Within ωB97X-D3(BJ), the gas-phase ligand exchange NiHCl + AlH3 → NiH2 + AlH2Cl is found to have a length of the first reactant's nickel–chlorine bond undergoing reaction of 2.12 Å, a Ni–Cl Mayer bond order in the first reactant (reacting bond) of 0.98, a Hirshfeld charge of Ni in the first reactant of 0.42 e, an internuclear distance of the reacting Al–H bond in the second reactant of 1.59 Å, a MBO(Al–H) for the reacting bond in the second reactant of 0.95 and a charge on the aluminum centre in the second reactant by Hirshfeld partitioning of 0.49 e.